## bare amorphous InGaZnO4, C atom (in C6H15InN; bonded to 2 H, N and C) of reacted (3-dimethylaminopropyl)dimethylindium (split into C6H15InN (on O) and CH3 (on In)), coverage 0.86 per nm²
PBEsol ΔSCF on r2SCAN+rVV10 geometries results
remark: its lab check passed, but had no case like this; one small patch, and a learned potential made the glass; other products may be lower
core-level C 1s binding energy (from the vacuum level of the adsorbate-free surface, calibrated to one measured line): 291.38 eV

## NH$_2$/NH-terminated β-Si$_3$N$_4$(0001) with 6.0 NH$_2$ nm⁻² and 6.0 NH nm⁻², C atom (in a molecule with no bond to the surface; bonded to 3 H and C) of intact adsorbed acetic acid, adsorbate coverage of 0.67 per nm²
r2SCAN ΔSCF on r2SCAN+rVV10 geometries results
remark: its lab check passed, but had no case like this
core-level C 1s binding energy (from the vacuum level of the adsorbate-free surface, calibrated to one measured line): 289.68 eV

## Cl-terminated Si(100)-(2×1) (one Cl per dimer atom), C atom (in CH3; bonded to 3 H, and to Si of the surface) of reacted InMe3 (split into C2H6ClIn (with Cl from the slab, with no bond to the surface) and CH3 (on Si)), adsorbate coverage of 0.85 per nm²
PBEsol ΔSCF on r2SCAN+rVV10 geometries results
remark: its lab check passed, but had no case like this; other products may be lower
core-level C 1s binding energy (from the vacuum level of the adsorbate-free surface, calibrated to one measured line): 289.36 eV

## Ir(111) surface with a 1/4 ML (2×2) oxygen overlayer in fcc hollow sites, C atom (in C3H9Si; bonded to 3 H and Si; one of 3 alike) of reacted SiMe3Cl (split into C3H9Si (on O) and Cl (on Ir)), adsorbate coverage of 0.98 per nm²
r2SCAN ΔSCF on r2SCAN+rVV10 geometries results
remark: its lab check passed, but had no case like this; other products may be lower
core-level C 1s binding energy (from the Fermi level, calibrated to one measured line): 283.32 eV

## uncovered (111) face of CoSi$_2$ with a terminal silicon–cobalt–silicon trilayer, C atom (bonded to 3 H and N; one of 3 alike) of intact adsorbed NMe3, adsorbate coverage of 0.91 per nm²
RPBE ΔSCF on r2SCAN+rVV10 geometries results
remark: its lab check passed, but had no case like this
core-level C 1s binding energy (from the Fermi level, calibrated to one measured line): 285.82 eV

## gaseous benzotriazole, C atom (bonded to H and 2 C; C-C 1.38 to 1.40 Å), isolated molecule
RPBE ΔSCF on r2SCAN+rVV10 geometries results
core-level C 1s binding energy (from the vacuum level, calibrated to one measured line): 290.45 eV
core-level C 1s binding-energy shift (relative to C bonded to 4 H in gaseous CH4): -0.39 eV

## clean RuAl(110), C atom (bonded to O and Cr, and to 2 Ru and Al of the surface; one of 4 alike) of intact adsorbed Cr(CO)6, adsorbate coverage of 1.00 per nm²
PBEsol ΔSCF on r2SCAN+rVV10 geometries results
remark: its lab check passed, but had no case like this; at best metastable, as a reacted form is lower
core-level C 1s binding energy (from the Fermi level, calibrated to one measured line): 285.48 eV

## amorphous HfO$_2$ bearing 6.7 OH groups per square nanometer, C atom (bonded to 2 H, C and S) of intact adsorbed BuSH, adsorbate coverage of 0.84 per nm²
r2SCAN ΔSCF on r2SCAN+rVV10 geometries results
remark: its lab check passed, but had no case like this; one small patch, and a learned potential made the glass
core-level C 1s binding energy (from the vacuum level of the adsorbate-free surface, calibrated to one measured line): 290.21 eV

## amorphous SiO2 with 4.1 OH per nm², C atom (in a molecule with no bond to the surface; bonded to H and 2 C; one of 5 alike) of intact adsorbed SiPh(OMe)3, coverage 0.69 per nm²
PBEsol ΔSCF on r2SCAN+rVV10 geometries results
remark: its lab check passed, but had no case like this; one small patch, and a learned potential made the glass; the surface is metastable, as it has a lower form
core-level C 1s binding energy (from the vacuum level of the adsorbate-free surface, calibrated to one measured line): 289.64 eV

## O-precovered Ru(0001) (0.25 ML, hcp sites, 2×2), C atom (in C5O5W; bonded to O and W; one of 3 alike) of reacted W(CO)6 (split into C5O5W (on Ru) and CO (on Ru)), adsorbate coverage of 0.99 per nm²
RPBE ΔSCF on r2SCAN+rVV10 geometries results
remark: its lab check passed, but had no case like this; other products may be lower
core-level C 1s binding energy (from the Fermi level, calibrated to one measured line): 285.56 eV

## bare α-Al$_2$O$_3$ (0001) substrate, C atom (bonded to 3 H and N; one of 2 alike) of intact adsorbed SiMe3(NMe2), adsorbate coverage of 0.73 per nm²
r2SCAN ΔSCF on r2SCAN+rVV10 geometries results
remark: its lab check passed, but had no case like this
core-level C 1s binding energy (from the vacuum level of the adsorbate-free surface, calibrated to one measured line): 291.05 eV

## clean (110) surface of molybdenum, C atom (bonded to 3 H and Al, and to Mo of the surface) of intact adsorbed AlMe2(OiPr), adsorbate coverage of 0.89 per nm²
r2SCAN ΔSCF on r2SCAN+rVV10 geometries results
remark: its lab check passed, but had no case like this; at best metastable, as a reacted form is lower
core-level C 1s binding energy (from the Fermi level, calibrated to one measured line): 283.52 eV

## hydroxylated monoclinic ZrO2(-111), with 4.5 bridging OH per nm², C atom (bonded to 3 H and Si; one of 6 alike) of intact adsorbed SiMe3(NHSiMe3), coverage 0.75 per nm²
HSE06 ΔSCF on r2SCAN+rVV10 geometries results
remark: its lab check passed, but had no case like this; a bond of the surface opens
core-level C 1s binding energy (from the vacuum level of the adsorbate-free surface, calibrated to one measured line): 289.23 eV

## gaseous benzaldehyde, C atom (bonded to H and 2 C; C-C 1.38 to 1.40 Å; one of 2 alike), isolated gas-phase molecule
r2SCAN ΔSCF on r2SCAN+rVV10 geometries results
core-level C 1s binding energy (from the vacuum level, calibrated to one measured line): 290.63 eV
core-level C 1s binding-energy shift (relative to C bonded to 4 H in gaseous CH4): -0.21 eV
initial-state part of the C 1s shift (relative to C bonded to 4 H in gaseous CH4): 1.23 eV
final-state (screening) part of the C 1s shift (relative to C bonded to 4 H in gaseous CH4): -1.44 eV

## bare AlN(10-10), C atom (bonded to 2 O, and to N of the surface) of intact adsorbed CO2, coverage 1.08 per nm²
HSE06 ΔSCF on r2SCAN+rVV10 geometries results
remark: its lab check passed, but had no case like this; less sure, as electrons probably drifted into a level that the hole pulls down
core-level C 1s binding energy (from the vacuum level of the adsorbate-free surface, calibrated to one measured line): 294.46 eV

## clean InP(110), C atom (bonded to 2 H, C and S) of intact adsorbed EtSH, adsorbate coverage of 0.68 per nm²
HSE06 ΔSCF on r2SCAN+rVV10 geometries results
remark: its lab check passed, but had no case like this
core-level C 1s binding energy (from the vacuum level of the adsorbate-free surface, calibrated to one measured line): 290.79 eV